Computed values

crystal & space group & theory & result \\
\hline
NiCaNa$_2$F$_6$ & P2$_1$/c & r²SCAN+U & average nickel spin moment with its induced spin polarisation included 2 μB \\
CaZnGe2 & P21/m & r2SCAN & nearest-neighbour Zn–Ge distance 2.43 Å; nearest-neighbour Ca–Ge distance 3.05 Å \\
ScPt2 & C2/m & r2SCAN & interband ε$_2$ at 3 eV 16; interband ε$_2$ at 5 eV 10 \\
KWO(P2O7) & P21/c & r²SCAN+U & computed band-gap energy 2.87 eV \\
V3Cr2Mn & P4/mmm & r2SCAN & ⟨ε$_2$^inter⟩ (800–2500 nm) 23 \\
C$_{18}$H$_{15}$FN$_2$O$_2$ & P$\bar{1}$ & r²SCAN+rVV10 & carbon 2p occupation number per atom 2.8; carbon 2p band centre (filled states only, valence band top at zero) -5.07 eV; hydrogen 1s occupation number per atom 0.7; hydrogen 1s band centre (filled states only, valence band top at zero) -5.89 eV; oxygen 2p occupation number per atom 4.4; oxygen 2p band centre (filled states only, valence band top at zero) -4.19 eV \\
TaAg$_6$F$_{12}$ & R$\bar{3}$ & r2SCAN & main component V$_{zz}$ of the EFG tensor at Ag -5.29 ×10²¹ V/m²; EFG asymmetry (Ag) 0.88; main component V$_{zz}$ of the EFG tensor at Ta 1.71 ×10²¹ V/m²; EFG asymmetry (Ta) 0.00; unsigned quadrupole coupling constant (QCC) of Ta 131 MHz; highest ν$_{NQR}$(Ta) 28.0 MHz \\
Ir$_3$WY$_2$ & P6$_3$/mmc & r2SCAN & ⟨ε$_2$^inter⟩ (800–2500 nm) 25 \\